{"compound": "hexagonal V₂AlC (0001)/tetragonal Zr₃GeO₈ (101) contact", "method": "r²SCAN+rVV10 with HSE06 band edges", "remark": "this method failed a lab check: a barrier's change between two metals on one substrate", "φBn [eV]": 0.917, "φBp [eV]": 4.80}
{"compound": "amorphous HfO₂/4H-SiC heterojunction", "method": "r²SCAN with hybrid band edges", "remark": "a learned potential made the glass; this method failed a lab check: barrier for electrons", "electron barrier height [eV]": 1.05, "experiment": "the interface of HfO2 with SiC (4H): conduction band offset = 1.1 eV (HfO2's edge is the higher)"}